Computed values

[r²SCAN, static, by perturbation theory] Ag₃Pb₂Cl₇ (Cm): powder average of the second-order non-linear coefficient d at zero frequency = 1.26 pm/V, maximum static SHG coefficient for parallel polarizations = 2.34 pm/V
[the static χ⁽²⁾, static, by perturbation theory] LaBiO₂I₂ (Pmma): powder average of the second-order non-linear coefficient d at zero frequency = 0.00 pm/V, maximum static SHG coefficient for parallel polarizations = 0.00 pm/V